Calculated properties

r²SCAN with spin-orbit coupling predicts that BiGeTe3 (P-31m) has an inversion energy by r2SCAN (negative if inverted) of 0.01 eV.